Calculated properties

We ran PBE0-D3(BJ)//ωB97X-D3(BJ) on electron ionization of gaseous Bi(NH2)3 with neutral loss of Bi(NH2)2 to leave NH2⁺ and 2 free electrons (remark: not checked against measurements) and found that its thermodynamic threshold energy at 0 K is 13.53 eV.
When CH3N(CH2)CH2CH2N(CH3)CH3(ads) on CoSi(100) with Co/Si termination is calculated with rev-vdW-DF2, the net QTAIM charge on the adsorbate is -0.50 e, the ΔWF on adsorption, 1.17 nm² per adsorbate is -1.39 eV and the largest harmonic frequency of the adsorbed species is 3039 cm^-1.